{"compound": "Sc4PdCu2Ga", "space_group": "R-3m", "method": "DFT-PBEsol", "bulk modulus B [GPa]": 101}
{"compound": "orthorhombic Ti6Nb3FeCo2", "space_group": "#65", "method": "DFT-PBEsol", "bulk modulus B [GPa]": 162}
{"compound": "monoclinic MgHgZn2Se3S", "space_group": "#8", "method": "hybrid DFT (HSE06)", "bulk modulus B [GPa]": 57}
{"compound": "monoclinic Ag2Al2S3O", "space_group": "#5", "method": "MACE-MPA-0 (machine-learned potential)", "remark": "doubtful: the cell is unstable against strain in DFT", "bulk modulus B [GPa]": 46}